formula & space group & case & theory & remark & surface energy [J/m2] \\
\hline
ZnTiO3 (zinc metatitanate) & P-1, No. 2 & (110) slab, 11.7-Å-thick slab & TM & doubtful: it includes the strain energy of another functional's geometry & 1.11 \\
Cu2Ba3O5(010) & Immm, No. 71 & 8.1-Å-thick slab & PBEsol & - & 0.68 \\
Ir2TaTi(110) & P4/mmm, No. 123 & 6.1-Å-thick slab & PBEsol & - & 2.81 \\
ScBiS3 & P21/m & (100) surface, 18.3 Å film & optB86b-vdW & doubtful: it includes the strain energy of another functional's geometry & 0.68 \\